Calculated properties

- Fe5Co2Pt in R3m: r2SCAN volume per atom 12 Å³/atom